First-principles data

HSE06 run on wurtzite GaN, Mn_Ga–Cd_Ga pair, charge -1, spin 2, about Cs symmetry, nucleus: Ga with 4 N at 1.90 to 1.96 Å, 3.2 Å from the atom with the most spin, mean of 2 alike (remark: the isotropic part lacks core polarization) finished: isotropic hf interaction constant a of ⁶⁹Ga = 24.0 MHz, axial hyperfine coupling constant b of ⁶⁹Ga (with A∥ = a + 2b) = 1.54 MHz